crystal & symmetry & system & functional & least plasma energy over polarisations [eV] & reflectance at 633 nm [%] & plasmonic quality −ε1/ε2 at 633 nm & lightness L* & redness a* & yellowness b* \\
\hline
Li$_2$CaPd$_2$ & I4/mmm & wavelength: 633, thickness: 10 & PBEsol & 3.82 & 64 & 0.69 & 80 & 3 & 8 \\